Computed values

GGA-PBE run on W2AuAl5 (P4/mmm) finished: cell length a = 3.895 Å, lattice parameter c = 8.292 Å
DFT-LDA run on C1 Hf1 N1 Nb1 (R3m, no. 160), Ti_Hf, 1-in-7 replacement finished: cell length a = 3.132 Å, lattice parameter c = 15.46 Å, mean dopant-site bond length (CN = 6) = 2.193 Å, per-atom volume change ΔV/V0 = -1.177 %